First-principles data

Task: estimate the r²SCAN result for neutral v_Al (next to 6 Al, 4 Cu and 4 Ir) in tetragonal Al6 Cu2 Ir1 Ru3 (space group P4/mmm) (calculated in a cell of 48 atoms).
Answer: average nearest-neighbor outward relaxation at the defect site -0.055 Å and maximum host-atom displacement 0.134 Å

Task: estimate the r2SCAN+D3(BJ) result for a neutral S vacancy (site 4 of 6) in NbW3S6Te2 (space group Cm) (24-atom cell).
Answer: average nearest-neighbor outward relaxation at the defect site -0.039 Å and maximum host-atom displacement 0.059 Å

Task: estimate the r²SCAN result for neutral v_Ti (site 4 of 4) in triclinic Se5 Ti3 (space group P-1) (calculated in a cell of 32 atoms).
Answer: average nearest-neighbor outward relaxation at the defect site 0.021 Å and maximum host-atom displacement 0.171 Å

Q: What does HSE06 give for a neutral Hg-on-Cd antisite (site 2 of 4) in MgCd4HgS6 (space group Cm) (36-atom cell)?
A: The average nearest-neighbor outward relaxation at the defect site is 0.015 Å and the maximum host-atom displacement is 0.026 Å.

Task: estimate the r²SCAN result for neutral As_Pd (site 3 of 3) in tetragonal As3 La2 Pd4 Te1 (space group P-4m2) (calculated in a cell of 30 atoms).
Answer: average nearest-neighbor outward relaxation at the defect site 0.225 Å and maximum host-atom displacement 0.884 Å

Task: estimate the r2SCAN+D3(BJ) result for a neutral Cl vacancy in TiClI2 (space group Ama2) (32-atom cell).
Answer: average nearest-neighbor outward relaxation at the defect site 0.452 Å and maximum host-atom displacement 0.473 Å

Task: estimate the r²SCAN result for a neutral Mg-on-Ba antisite in Ba2Mg3Al (space group R-3m) (24-atom cell).
Answer: average nearest-neighbor outward relaxation at the defect site -0.061 Å and maximum host-atom displacement 0.110 Å

Q: What does r²SCAN give for neutral v_Al (site 4 of 5) in orthorhombic Al7 Cu1 Ni1 Pt3 (space group Amm2) (calculated in a cell of 24 atoms)?
A: The average nearest-neighbor outward relaxation at the defect site is 0.004 Å and the maximum host-atom displacement is 0.073 Å.

Q: What does r²SCAN give for neutral v_Al in CrVO4-type aluminium orthophosphate (calculated in a cell of 48 atoms)?
A: The average nearest-neighbor outward relaxation at the defect site is 0.208 Å and the maximum host-atom displacement is 0.298 Å.

Task: estimate the r²SCAN result for neutral v_Sn (site 1 of 3) in rhombohedral Ge1 Si10 Sn3 (space group R3m) (calculated in a cell of 42 atoms) (remark: doubtful: a label or description may not fit the structure that was computed).
Answer: average nearest-neighbor outward relaxation at the defect site -0.752 Å

Q: What does r²SCAN give for neutral v_Cd (site 1 of 3) in monoclinic Cd3 S2 Te2 Zn1 (space group Pm) (calculated in a cell of 32 atoms)?
A: The average nearest-neighbor outward relaxation at the defect site is -0.098 Å and the maximum host-atom displacement is 0.222 Å.

Task: estimate the r²SCAN result for neutral v_Cr in tetragonal Cr1 Hf1 Pt6 (space group P4/mmm) (calculated in a cell of 32 atoms).
Answer: average nearest-neighbor outward relaxation at the defect site -0.016 Å and maximum host-atom displacement 0.042 Å